Calculated properties

PBEsol predicts that ilmenite-type zinc metatitanate (R-3) has a lowest ω_opt(Γ) (< 0 if imaginary) of 135.2 cm-1, a lattice thermal conductivity (κxx + κyy + κzz)/3 at room temperature of 5.843 W/mK, a κL perpendicular to c at room temperature of 6.205 W/mK, a lattice thermal conductivity κL along c at room temperature of 5.120 W/mK and a κl,avg (300 K, no isotope scattering) of 5.890 W/mK.

SCAN+rVV10 gives CaS2Sr (R-3m) a mh* (harmonic average over directions) of 0.536 m0.

HSE06 gives Ge2O6Zr (P-31m) (+4.5% [11-20]/[0001] shear strain) a theoretical minimum direct energy gap of 5.369 eV.

r²SCAN predicts that PbSSe (Ima2) has a volume per atom of 25.6 A^3/atom.

r²SCAN predicts that t-hafnia (-3% biaxial strain parallel to (110)) (remark: without LO-TO splitting) has a highest phonon wavenumber at q = 0 (without LO–TO splitting) of 725 cm-1. Experimentally, unstrained HfO2 (monoclinic, P21/c) has a highest zone-centre phonon of 774 cm⁻¹ (highest Raman-active mode, Raman spectroscopy).

r²SCAN gives CaGa2Li2Sc (P-3m1) (+1.5% biaxial strain parallel to (0001)) a unit-cell parameter a of 4.599 Å, a unit-cell parameter c of 6.944 Å, a theoretical density of 3.111 g/cc, an average nearest-neighbour interatomic distance of 2.824 Å, a minimum first-shell coordination distance d_min of Li of 2.658 Å and a longest Li bond length in the first coordination shell of 3.342 Å.

r²SCAN gives MgIn2SiO6 (R-3) a volume per atom of 10.2 A^3/atom.

HSE12s+SOC predicts that titanium disilicide (Cmcm) (in the ZrSi2 lattice) has a theoretical band gap of 0.00 eV. Measurements on unstrained TiSi2 (C49, Cmcm) find a band gap of 0 eV (metallic, no gap).